Simulation summary

With SG4, we obtain for Zr2PdGe2 (space group C2/m) an electronic DOS in a window of about ±0.4 eV centered on the Fermi energy of 0.493 states/eV per atom.

Calculations on MnFeTi3O8 (space group Cm) with SOGGA (remark: not the ground state) yield a largest atomic spin magnetic moment of 4.383 μ_B.

Calculations on the neutral cadmium vacancy (VCd) (site 6 of 8) in Cd8SSe7 (space group P3m1) (simulation box of 48 atoms) with DFT-HSE06 (remark: doubtful: the moment doesn't fit the electron count, so bands are partly filled on this k-mesh) yield a calculated largest gap near EF of 1.089 eV, a calculated energy separation between the highest filled and lowest empty states of 0.000 eV, a total spin magnetic moment of the cell of 0.500 μ_B and a largest atomic spin magnetic moment of 0.112 μ_B.

With r2SCAN+D3(BJ), we obtain for the neutral oxygen vacancy (VO) (next to 2 Ta and 1 Ti) in MgTiTa2O8 (space group C2) (48-atom supercell, referenced to the pure elements) (remark: doubtful: the cell isn't fully relaxed) an E_f of 5.72 eV.

With r2SCAN+rVV10, we obtain for Sr3Ga3Ge2NbO14 (space group P321) a calculated largest gap near EF of 4.062 eV and a calculated energy separation between the highest filled and lowest empty states of 4.062 eV.

Calculations on a (100) slab of CaZn3Ge2 (space group C2/m) (thickness t = 14.4 Å) with DFT (LDA) (remark: doubtful: it includes the strain energy of another functional's geometry) yield a surface energy σ of 0.99 J/m^2.

With optB86b-vdW, we obtain for antimony-site calcium (CaSb) (3-fold site) in stibnite Sb2S3 (space group Pnma) (1/16 substitution) (remark: doubtful: it includes the strain energy of another functional's geometry) a substitution energy E_sub of -3.03 eV.

Calculations on nitrogen-site oxygen (ON) in Ca2Fe2Ge2N (space group C2/m) (1/4 substitution) with BEEF-vdW yield an electronic DOS in a window of about ±0.4 eV centered on the Fermi energy of 0.774 states/eV per atom, a DOS spin polarization near EF of -21.06 %, a total spin magnetic moment of the cell of 13 μ_B and a largest atomic spin magnetic moment of 2.260 μ_B.

With DFT-PBEsol, we obtain for a (10-10) slab of Hf2Te3 (space group R-3) (thickness t = 7.9 Å) an electronic DOS in a window of about ±0.2 eV centered on the Fermi energy of 0.470 states/eV per atom.

With DFT-HSE06, we obtain for nickel-site platinum (PtNi) in IrNi2 (space group I4/mmm) (1/18 substitution) a substitution energy E_sub of -0.17 eV.

Calculations on a (010) slab of Cd4HgSeTe4 (space group Cm) (thickness t = 6.8 Å) with DFT (LDA) yield an electron affinity (EA) of 3.94 eV.

With DFT-HSE06, we obtain for ScCo2Al (space group Pm-3m) a mean atomic volume of 12.9 A^3/atom.